Simulation summary

Within r2SCAN+D3(BJ), tetragonal Rb₃IrO₄ (I4/mmm) is found to have a largest local spin magnetic moment μ_spin of 0.781 Bohr magnetons.
Within HSE, the (11-20) surface of BaMoF6 (R-3) (15.9 Å film) is found to have a largest local spin magnetic moment μ_spin of 1.279 Bohr magnetons.
Within GGA-PBEsol, a neutral V(Ti) center (site 3 of 3) in monoclinic SrTi₂O₅ (C2) (48-atom simulation cell) is found to have a largest local spin magnetic moment μ_spin of 0.738 Bohr magnetons.
The (001) surface plane of LuVO₃ perovskite (slab thickness = 5.1 Å) was studied in rMS-RPBEl, where its largest local spin magnetic moment μ_spin equals 1.809 Bohr magnetons.
LiFeTi2O6 (R3) was studied in GGA-PBEsol (remark: not the ground state), where its largest local spin magnetic moment μ_spin equals 3.813 Bohr magnetons.
The (110) surface plane of tetragonal VRu₃Si₂ (P4/mmm) (slab thickness = 8.2 Å) was studied in rMS-RPBEl (remark: doubtful), where its largest local spin magnetic moment μ_spin equals 0.491 Bohr magnetons.
Within GGA-PBEsol, orthorhombic CrAs₂ (Pnn2) is found to have a largest local spin magnetic moment μ_spin of 2.106 Bohr magnetons.
Within r²SCAN, the (11-20) surface plane of rhombohedral CsReCl₆ (R-3) (slab thickness = 4.7 Å) is found to have a largest local spin magnetic moment μ_spin of 1.342 Bohr magnetons.
Within vdW-DF-cx, Rb2RhCo2S4 (Fmmm) is found to have a largest local spin magnetic moment μ_spin of 1.053 Bohr magnetons.
Within GGA-PBEsol, the (110) surface plane of double perovskite Ba₂HoNbO₆ (slab thickness = 8.9 Å) is found to have a largest local spin magnetic moment μ_spin of 3.919 Bohr magnetons.
Within r2SCAN-L, cubic NaCaCrH₆ (F-43m) is found to have a largest local spin magnetic moment μ_spin of 2.798 Bohr magnetons.
The (001) surface plane of orthorhombic ThCrS₃ (Pnma) (slab thickness = 8.8 Å) was studied in HISS (remark: not the ground state), where its largest local spin magnetic moment μ_spin equals 3.442 Bohr magnetons.
trigonal Rb₂NaMnH₆ (P-3m1) was studied in r2SCAN+rVV10 (remark: doubtful: differences from other cells or methods may come from unequal k-meshes, smearings or other settings), where its largest local spin magnetic moment μ_spin equals 1.707 Bohr magnetons.
Cr2Ga2Se3S3 (Cm) was studied in optB88-vdW, where its largest local spin magnetic moment μ_spin equals 2.915 Bohr magnetons.
Within HSE, the (11-20) surface plane of trigonal SrRuNiO₆ (P312) (slab thickness = 5.0 Å) is found to have a largest local spin magnetic moment μ_spin of 2.063 Bohr magnetons.
A neutral V(Cl) center in tetragonal RbCl₂F (P4/mmm) (32-atom simulation cell) was studied in GGA-PBEsol (remark: doubtful: two programs disagree under PBEsol), where its largest local spin magnetic moment μ_spin equals 0.504 Bohr magnetons.